ZnLaCa in I4mm, tetragonal, +1.6% uniaxial deformation along [100], cell otherwise fixed by vdW-DF-C09 => DOS within ~0.2 eV of EF 0.802 states/eV per atom, Fermi velocity averaged over the Fermi surface 3.037 10⁵ m/s, strain energy 1.761 meV/atom, uniaxial tensile stress (negative in compression) 0.969 GPa
IrAl2 in Fm-3m, +2% uniaxial strain along [111] by DFT (PBEsol) => DOS within ~0.2 eV of EF 0.423 states/eV per atom, Fermi velocity averaged over the Fermi surface 8.370 10⁵ m/s, strain energy 2.628 meV/atom, uniaxial tensile stress (negative in compression) 2.601 GPa
Fe in Fm-3m by AM05 => DOS within ~0.2 eV of EF 1.622 states/eV per atom, Fermi velocity averaged over the Fermi surface 3.762 10⁵ m/s, spin polarisation of the electronic states near the Fermi level -7.14 %
AlTaK2O6 in Fm-3m, cubic by r²SCAN+SOC => DOS within ~0.2 eV of EF 0.587 states/eV per atom
NbS2 in P-6m2, hexagonal, under an applied pressure of 1 GPa by DFT (LDA) => DOS within ~0.2 eV of EF 0.902 states/eV per atom, Fermi velocity averaged over the Fermi surface 2.469 10⁵ m/s
SnTa in F-43m, cubic by WC => DOS within ~0.2 eV of EF 1.139 states/eV per atom, Fermi velocity averaged over the Fermi surface 2.900 10⁵ m/s
PbInSb in R3m, rhombohedral by SOGGA => DOS within ~0.2 eV of EF 0.419 states/eV per atom
VNb6 in R-3, rhombohedral by DFT (PBEsol) => DOS within ~0.2 eV of EF 1.469 states/eV per atom
In3As2Sb in Immm, orthorhombic, +3% (001) biaxial strain by DFT (LDA) => DOS within ~0.2 eV of EF 0.568 states/eV per atom, strain energy 11.34 meV/atom, ⟨σ∥⟩ (tension positive) 2.550 GPa
CrMo2W2N5 in P3m1, trigonal, under uniaxial strain of +1.5% in the [0001] direction by DFT (PBEsol) => DOS within ~0.2 eV of EF 0.629 states/eV per atom, strain energy 4.384 meV/atom, uniaxial tensile stress (negative in compression) 10.10 GPa
InZr4Hf in P4/mmm, tetragonal by DFT (LDA) => DOS within ~0.2 eV of EF 1.083 states/eV per atom
W2Ti2N3 in I4/mmm, tetragonal by DFT (LDA) => DOS within ~0.2 eV of EF 0.356 states/eV per atom
Cu2Rh3Lu3Mg in Amm2, orthorhombic, -0.8% (001) biaxial strain by DFT (r2SCAN) => DOS within ~0.2 eV of EF 0.392 states/eV per atom, strain energy 1.232 meV/atom, ⟨σ∥⟩ (tension positive) -1.244 GPa
Mo2ReSe4Te2 in P3m1, trigonal by TASK => DOS within ~0.2 eV of EF 0.222 states/eV per atom, spin polarisation of the electronic states near the Fermi level 65.43 %
HfBe2 in P6/mmm, hexagonal, +2.25% uniaxial deformation along [11-20], cell otherwise fixed by DFT (r2SCAN) => DOS within ~0.2 eV of EF 0.493 states/eV per atom, Fermi velocity averaged over the Fermi surface 5.513 10⁵ m/s, strain energy 5.310 meV/atom, uniaxial tensile stress (negative in compression) 5.825 GPa
ZrPbPI in R3m, rhombohedral by MS0 => DOS within ~0.2 eV of EF 0.570 states/eV per atom, Fermi velocity averaged over the Fermi surface 2.464 10⁵ m/s